Simulation summary

When a neutral As-on-Al antisite (site 2 of 4) in GaAl4As3Sb2 [Cm] (30-atom cell, from the pure elements) is calculated with SevenNet-l3i5+D3(BJ) (machine-learned potential), the E_form is 1.4 eV.